## InGaAl4Sb6 (P3m1, No. 156), neutral Al-on-Sb antisite defect (Al_Sb) (site 4 of 6), 36-atom supercell
PW91 results
remark: doubtful
computed largest energy gap near the Fermi level: 0.323 eV

## orthorhombic Ru$_{2}$CoNi (Pmmm, orthorhombic), ruthenium-site iron ($\mathrm{Fe_{Ru}}$), 6.25% Fe
DFT (r2SCAN) results
N(E) within ~0.4 eV of E$_{F}$: 1.140 states/eV per atom
spin polarisation near the Fermi level: -4.96 %
total spin moment per cell: 21.41 Bohr magnetons
maximum local spin moment: 3.129 Bohr magnetons